Calculated properties

LAK on r2SCAN geometries predicts that an In atom (bonded to 5 O; to 6 O without the defect; 2.06 Å from the defect) at an O vacancy (charge 0; the missing O was bonded to 3 In; nearest metals In at 1.7 Å, In at 2.1 Å, In at 2.4 Å, Ga at 2.9 Å and Ga at 3.5 Å) in amorphous InGaZnO4 (cooled at 3 K/ps) (remark: such values missed their lab check, which had only other elements; a learned potential made the glass) has a quadrupole coupling C_Q of ¹¹⁵In of -104 MHz.

LAK on r2SCAN geometries gives an In atom (bonded to 6 O at 2.13 to 2.65 Å) in amorphous mixed oxide of indium, gallium and zinc in the atomic proportions 2:1:1 (no defects, quench #6) (remark: such values missed their lab check, which had only other elements; a learned potential made the glass) a quadrupole coupling C_Q of ¹¹⁵In of -128 MHz.

HSE06 on r2SCAN geometries gives an In atom (with a share of the trapped electrons; neighbours O at 2.14, 2.21, 2.33 and 2.42 Å; nearest metal Zn at 2.57 Å; 2.78 Å from the defect) at interstitial H (charge -1; as a hydroxyl; nearest metals Ga at 2.5 Å, Ga at 2.6 Å, Zn at 2.6 Å, In at 2.8 Å and Ga at 2.8 Å) in amorphous In-Ga-Zn oxide (In:Ga:Zn = 1:2:1) (remark: such values missed their lab check, which had only other elements; a learned potential made the glass; it may ionize in a larger cell; metals trap two of the electrons, and in HSE06 such forms are almost never as stable as charge +1) a quadrupole coupling C_Q of ¹¹⁵In of -362 MHz and a field-gradient asymmetry η of 0.40.

r²SCAN predicts that an In atom (neighbours O at 2.06, 2.18, 2.21, 2.34 and 2.52 Å; H at 1.76 Å; nearest metal Ga at 3.25 Å; 1.76 Å from the defect) at interstitial H (charge -1; as H on metal; nearest metals In at 1.8 Å, In at 2.2 Å, Ga at 2.3 Å, In at 2.6 Å and Ga at 3.5 Å) in amorphous In-Ga oxide (In:Ga = 2:1) (remark: such values missed their lab check, which had only other elements; a learned potential made the glass; usually not the lowest form at this charge; the sign means little, as η is near 1) has a quadrupole coupling C_Q of ¹¹⁵In of -384 MHz and a field-gradient asymmetry η of 0.97.

HSE06 on r2SCAN geometries gives an In atom (bonded to 6 O; 2.75 Å from the defect) at interstitial H (charge +1; as a hydroxyl; nearest metals In at 2.3 Å, In at 2.6 Å, In at 2.7 Å, In at 2.7 Å and Ga at 3.0 Å) in amorphous In-Ga-Zn oxide (In:Ga:Zn = 2:2:1) (remark: such values missed their lab check, which had only other elements; a learned potential made the glass; includes a lasting rearrangement of the glass; the sign means little, as η is near 1) a quadrupole coupling C_Q of ¹¹⁵In of -141 MHz.

HSE06 on r2SCAN geometries predicts that an In atom (bonded to 5 O at 2.03 to 2.24 Å) in amorphous mixed oxide of indium, gallium and zinc in the atomic proportions 10:1:1 (no defects, quench #2) (remark: such values missed their lab check, which had only other elements; a learned potential made the glass) has a quadrupole coupling C_Q of ¹¹⁵In of -266 MHz.

r2SCAN with semicore states predicts that an In atom (bonded to 6 O at 2.04 to 2.49 Å) in amorphous mixed oxide of indium, gallium and zinc in the atomic proportions 5:1:3 (no defects, quench #2) (remark: such values missed their lab check, which had only other elements; a learned potential made the glass) has a quadrupole coupling C_Q of ¹¹⁵In of 312 MHz.

LAK on r2SCAN geometries predicts that an In atom (bonded to 6 O at 2.11 to 2.29 Å) in amorphous In2O3 (a-In2O3) (no defects, quench #1) (remark: such values missed their lab check, which had only other elements; a learned potential made the glass; the sign means little, as η is near 1) has a quadrupole coupling C_Q of ¹¹⁵In of 133 MHz.

LAK on r2SCAN geometries predicts that an In atom (bonded to 5 O; 3.24 Å from the defect) at an O vacancy (charge +2; the missing O was bonded to 3 In and 1 Zn; nearest metals In at 2.4 Å, In at 2.4 Å, In at 2.4 Å, Zn at 2.9 Å and In at 3.2 Å) in amorphous mixed oxide of indium, gallium and zinc in the atomic proportions 3:1:2 (remark: such values missed their lab check, which had only other elements; a learned potential made the glass) has a quadrupole coupling C_Q of ¹¹⁵In of -165 MHz.

LAK on r2SCAN geometries gives an In atom (bonded to 6 O; 2.66 Å from the defect) at interstitial H (charge +1; as a hydroxyl; nearest metals In at 2.4 Å, In at 2.7 Å, In at 2.8 Å, In at 2.9 Å and In at 3.3 Å) in a-InZnO (In:Zn = 2:1) (remark: such values missed their lab check, which had only other elements; a learned potential made the glass; the sign means little, as η is near 1) a quadrupole coupling C_Q of ¹¹⁵In of 187 MHz.

LAK on r2SCAN geometries predicts that an In atom (with a share of the trapped electrons; neighbours O at 2.12, 2.16, 2.24, 2.46 and 2.51 Å; nearest metal In at 2.81 Å; 3.75 Å from the defect) at interstitial H (charge -1; as a hydroxyl; nearest metals Ga at 2.3 Å, In at 2.4 Å, In at 2.6 Å, Zn at 2.7 Å and In at 2.7 Å) in amorphous mixed oxide of indium, gallium and zinc in the atomic proportions 4:1:1 (remark: such values missed their lab check, which had only other elements; a learned potential made the glass; metals trap two of the electrons, and in HSE06 such forms are almost never as stable as charge +1) has a quadrupole coupling C_Q of ¹¹⁵In of -302 MHz and a field-gradient asymmetry η of 0.17.

r2SCAN with semicore states predicts that an In atom (bonded to 6 O at 2.09 to 2.27 Å) in amorphous In-Ga oxide (In:Ga = 1:1) (defect-free, quenched sample 3) (remark: such values missed their lab check, which had only other elements; a learned potential made the glass) has a quadrupole coupling C_Q of ¹¹⁵In of 207 MHz.

r²SCAN predicts that an In atom (neighbours O at 2.00, 2.05, 2.08 and 2.14 Å; nearest metal Zn at 2.86 Å; 2.61 Å from the defect) at interstitial H (charge +1; as a hydroxyl; nearest metals In at 2.6 Å, In at 2.7 Å, In at 2.8 Å, Ga at 2.8 Å and In at 3.0 Å) in amorphous In-Ga-Zn oxide (In:Ga:Zn = 3:1:1) (remark: such values missed their lab check, which had only other elements; a learned potential made the glass) has a quadrupole coupling C_Q of ¹¹⁵In of -298 MHz and a field-gradient asymmetry η of 0.45.

LAK on r2SCAN geometries predicts that an In atom (with a share of the trapped electrons; neighbours O at 2.07, 2.21, 2.31 and 2.37 Å; nearest metal In at 2.75 Å; 5.71 Å from the defect) at interstitial H (charge -1; as a hydroxyl; nearest metals In at 2.6 Å, In at 2.7 Å, In at 3.0 Å, Zn at 3.0 Å and In at 3.2 Å) in amorphous mixed oxide of indium, gallium and zinc in the atomic proportions 4:2:3 (remark: such values missed their lab check, which had only other elements; a learned potential made the glass; metals trap two of the electrons, and in HSE06 such forms are almost never as stable as charge +1) has a quadrupole coupling C_Q of ¹¹⁵In of -339 MHz and a field-gradient asymmetry η of 0.25.